Calculations on Hf₂SnAs₃ [P4̄m2, tetragonal] with PBEsol yield a formation energy of -0.64 eV/atom.
With HSE06, we obtain for Na₂GeBrCl₃ [Amm2, orthorhombic] a formation energy of -1.40 eV/atom.
Calculations on Ga5In2As4Sb3 [R3m] with SOGGA11 yield a formation energy of -0.07 eV/atom.
Calculations on CoRh₂Pt [I4̄m2, tetragonal] with r2SCAN yield a formation energy of -0.05 eV/atom.
With GAM, we obtain for Y₂PdTe [R3̄m, rhombohedral] a formation energy of -0.58 eV/atom.
With PET-OMat-S (machine-learned potential), we obtain for Li₂SrS₂ [P3̄m1, trigonal] a formation energy of -1.66 eV/atom.
With PBEsol, we obtain for CoAl₂ [Fm3̄m, cubic] a formation energy of -0.28 eV/atom.
With r2SCAN, we obtain for HfSc3Co2 [Fmm2] a formation energy of -0.16 eV/atom.